{"formula": "amorphous SiO2 with 4.1 OH per nm²", "case": "reaction O-H* + HfCp(NMe2)3 → O-Hf(C5H5)(NMe2)2* + HNMe2 (HfCp(NMe2)3 = (cyclopentadienyl)tris(dimethylamido)hafnium) at a full inhibitor layer of (dimethylamino)trimethylsilane (bound by SiMe3(NMe2) + H* → SiC3H9* + C2H7N; 2.8 per nm²), less one molecule per cell,, 1.45 nm² cell, gas at 10 Pa", "xc": "transition-state theory on r²SCAN+rVV10", "remark": "not checked against measurements; one patch of a glass that a learned potential made; the slab has a lower form; with estimated vibrations", "Arrhenius activation energy for reaction from the adsorbed state (250 °C) [eV]": 0.14, "log10(ν / s⁻¹) of the reaction out of the adsorbed state at 250 °C": 11.5, "log10 of the forward rate constant from the adsorbed state (s⁻¹) at 250 °C": 10.1, "common logarithm of the rate coefficient for the reverse process (per second) at 250 °C": 10.7, "log10 of the reactive uptake coefficient at 250 °C": -2.7}